Simulation summary

When Al3BN4 in Cm is calculated with r²SCAN, the Al 3p electron count per atom (filled states) is 0.8, the band center ε_3p − E_VBM of occupied Al states is -3.34 eV, the B 2p electron count per atom (filled states) is 1.3, the band center ε_2p − E_VBM of occupied B states is -3.86 eV, the N 2p electron count per atom (filled states) is 4.5 and the band center ε_2p − E_VBM of occupied N states is -2.78 eV. We ran r²SCAN on As2O13Pb8 in C2/m and found that its E_form is -1.38 eV atom⁻¹. We ran r2SCAN+rVV10 on Cs2Zn3I8 in Cm and found that its E above hull is 3 meV per atom, its E_coh is 2.44 eV atom⁻¹, its theoretical density is 4.62 g/cm^3 and its spin-orbit-corrected formation energy per atom is -1.026 eV atom⁻¹. When GePdSc2 in P21/m is calculated with r²SCAN, the bare plasma frequency ωpl is 1.76 eV, the square root of the mean-square Fermi velocity is 3.76 ×10⁵ m/s, the ρ0 × λ is 69.0 ×10⁻¹⁶ Ω m², the smallest intraband plasma frequency is 0.80 eV, the maximum plasma frequency is 2.72 eV and the product of bulk resistivity and mean free path (ρ0λ) along the optimal axis is 34.2 ×10⁻¹⁶ Ω m². When Pd9SnTa2 in P4/mmm is calculated with r²SCAN, the 400–700 nm absorption cross section per volume of a sphere in water in the small-particle limit is 9.4 μm²/μm³ and the 700–1350 nm absorption cross section per volume of a sphere in water in the small-particle limit is 2.7 μm²/μm³. When NP2Zr6 in C2/m is calculated with r²SCAN, the imaginary part of the interband dielectric function at 0.5 eV is 61, the imaginary part of the interband dielectric function at 0.75 eV is 38, the imaginary part of the interband dielectric function at 1 eV is 26, the imaginary part of the interband dielectric function at 1.25 eV is 25, the imaginary part of the interband dielectric function at 1.5 eV is 22 and the imaginary part of the interband dielectric function at 2 eV is 21. When CrMn2Te6Ti in R3 is calculated with r2SCAN+rVV10, the absolute value of the nuclear quadrupole coupling constant of titanium is 9.69 MHz and the maximum titanium nuclear quadrupole resonance (NQR) frequency is 2.08 MHz. When Au2ClN3Sr6 in P-3m1 is calculated with r²SCAN, the electric field gradient (EFG) Vzz at chlorine nuclei is 1.73 ×10²¹ V/m², the EFG asymmetry parameter η at the Cl site is 0.00, the absolute value of the nuclear quadrupole coupling constant of chlorine is 3.42 MHz and the maximum chlorine nuclear quadrupole resonance (NQR) frequency is 1.71 MHz.